DFT results

Within LDA, the (10-10) surface of LaVN2 (space group P3121) (16.0 Å film) is found to have a net magnetization of 0.11 μB per atom.

Within HISS, the (100) Fe2CoPt surface (space group No. 119) (3.6 Å thick film) (remark: doubtful: the cells may be in different spin or electronic states, so their differences needn't come from the stated change) is found to have a net magnetization of 2.37 μB per atom.

Within BEEF-vdW, FeRhAl2 (space group No. 123) is found to have a net magnetization of 0.08 μB per atom.

Ti4Fe2As3 (space group No. 38) was studied in HSE06, where its net magnetization equals 0.56 μB per atom.